Compound; Space group; Case; Method; Result
Mg2YAu intermetallic; Cmcm, No. 63; (100) surface plane, 10.9 Å thick; HSE; work function 3.54 eV
Nb3Ir; Pm-3n; Rh substituting for Nb, 1 in 24; r2SCAN+SOC; substitution energy 0.21 eV